r2SCAN meta-GGA predicts that Ca3Te9Y4 (R-3m) has a ρ_calc of 4.86 g/cc, an energy relative to competing phases of 46 meV per atom and a cohesive energy per atom of 4.43 eV atom⁻¹.
r2SCAN+U predicts that CoI2O3Sr3 (P-6m2) has a ρ_calc of 4.81 g/cc and an energy relative to competing phases of 21 meV per atom.
r2SCAN+U predicts that tetragonal zircon BiVO4 (I41/amd) has a ρ_calc of 6.26 g/cc and an energy relative to competing phases of -56 meV per atom. In the lab, it shows a density of 6.25 g/cm³ (dreyerite, X-ray).
r2SCAN meta-GGA gives CaCl6Fe2 (P-31m) a ρ_calc of 2.91 g/cc, an energy relative to competing phases of 16 meV per atom and a cohesive energy per atom of 3.76 eV atom⁻¹.
r2SCAN+U predicts that Ba2CoPtO6 (C2/m) has a ρ_calc of 7.17 g/cc.
r2SCAN meta-GGA gives BaLiS4Ta (I-4) a ρ_calc of 3.95 g/cc, an energy relative to competing phases of 21 meV per atom and a cohesive energy per atom of 4.97 eV atom⁻¹.
r2SCAN meta-GGA gives F4RbTi (Cmcm) a ρ_calc of 3.42 g/cc and a cohesive energy per atom of 5.00 eV atom⁻¹.
PBE+U gives AlCr2O8W (Imm2) a ρ_calc of 5.99 g/cc.
GGA-PBE predicts that Pt4Zr (P4/m) has a ρ_calc of 17.64 g/cc, an energy relative to competing phases of 23 meV per atom, a cohesive energy per atom of 6.50 eV atom⁻¹ and a DOS at EF of 0.67 per eV per atom.
r2SCAN+D4 gives BiBrCl2 (Pnma) a ρ_calc of 5.21 g/cc and an energy relative to competing phases of 21 meV per atom.
r2SCAN+rVV10 gives Be4KN4Y (P4/nbm) a ρ_calc of 3.15 g/cc, an energy relative to competing phases of 7 meV per atom and a cohesive energy per atom of 5.25 eV atom⁻¹.
r2SCAN+U+rVV10 predicts that RuMoCl6 (C2) has a ρ_calc of 3.63 g/cc and an energy relative to competing phases of 17 meV per atom.